CoPdGe$_{2}$Si$_{2}$ [R3m, rhombohedral], (11$\bar{2}$0) slab, film thickness 7.9 Å | HSE06 hybrid DFT (remark: doubtful: it includes the strain energy of another functional's geometry) | surface formation energy: 1.19 J/m^2
Ti$_{4}$TaGe$_{3}$ [I4/mcm, tetragonal], neutral vacant tantalum site (Va$_\text{Ta}$), 32-atom cell, μ$_{i}$ = μ$_{i}$(pure element) | r2SCAN meta-GGA | defect formation enthalpy ΔH$_{f}$: 1.99 eV
BaZrIr [P4/nmm, tetragonal], (100) slab, film thickness 7.0 Å | r²SCAN+SOC | surface formation energy: 1.11 J/m^2
LaAu$_{3}$Al$_{3}$ [Pmmn, orthorhombic] | HSE12 | theoretical energy gap: 0.00 eV
TaCo$_{2}$ [Fd$\bar{3}$m, cubic], palladium atom occupying a tantalum lattice site (Pd$_\text{Ta}$), substituted fraction x = 1/8 | HSE06 hybrid DFT (remark: doubtful: the cell isn't fully relaxed) | substitution energy E$_{sub}$: -2.43 eV
Sr$_{4}$RhAg$_{2}$, slab cut parallel to the (110) plane, approximately 13 Å thick, indexed in the ordered unit cell, with Ba on the outermost Sr sites | DFT (PBEsol) (remark: doubtful: the pseudopotential, basis or grid may have caused an error) | nearest-neighbor distance between a substituted site and the rest of the film: 2.595 angstrom
Ti$_{15}$FeIn$_{8}$N$_{8}$ [P3m1, trigonal] | DFT (PBEsol) | D(E) averaged from about 0.4 eV below to about 0.4 eV above E$_{F}$: 0.543 states/eV per atom | spin polarization ratio near the Fermi energy: -5.24 % | maximum spin magnetic moment on a single atom: 2.183 μB
FeCo$_{4}$Ni$_{4}$ [I4/mmm, tetragonal], (001) slab, film thickness 3.5 Å | DFT-LDA | vacuum work function: 4.71 eV
Zn$_{6}$SSe$_{5}$ [Pmm2, orthorhombic], neutral vacant selenium site (Va$_\text{Se}$) (site 1 of 3), 24-atom cell, μ$_{i}$ = μ$_{i}$(pure element) | r2SCAN meta-GGA | defect formation enthalpy ΔH$_{f}$: 3.97 eV
CuAl2-type Ta$_{2}$Ni, aluminum atom occupying a nickel lattice site (Al$_\text{Ni}$), substituted fraction x = 1/8 | PET-OMat-S (machine-learned potential) | substitution energy E$_{sub}$: 0.46 eV
PdAg$_{2}$F$_{6}$ [P$\bar{3}$1m, trigonal], neutral antisite palladium on the silver sublattice (Pd$_\text{Ag}$), 27-atom cell, μ$_{i}$ = μ$_{i}$(pure element) | HSE06 hybrid DFT (remark: doubtful: it includes the strain energy of another functional's geometry) | defect formation enthalpy ΔH$_{f}$: 0.80 eV
4H-PbI$_{2}$, atomically thin sheet, thickness of 2 layers | r²SCAN+rVV10 | ionization potential: 6.60 eV
MgMoN$_{2}$ [P6$_{3}$/mmc, hexagonal], lutetium atom occupying a molybdenum lattice site (Lu$_\text{Mo}$), substituted fraction x = 1/8 | HSE12s | theoretical occupied-unoccupied gap: 0.000 eV
In5Al2P4Sb3 [Cm], neutral In-on-Al antisite (next to 4 P), 42-atom cell, from the pure elements | HSE06 hybrid DFT (remark: doubtful: it includes the strain energy of another functional's geometry) | defect formation enthalpy ΔH$_{f}$: 0.24 eV
LaSc$_{2}$Rh$_{9}$ [C2/m, monoclinic], (100) slab, film thickness 12.6 Å | DFT (PBEsol) | vacuum work function: 4.46 eV
CrPd$_{3}$Au [C2/c, monoclinic] | HSE06 hybrid DFT (remark: not the ground state; doubtful: it includes the strain energy of another functional's geometry) | formation enthalpy: -0.21 eV atom⁻¹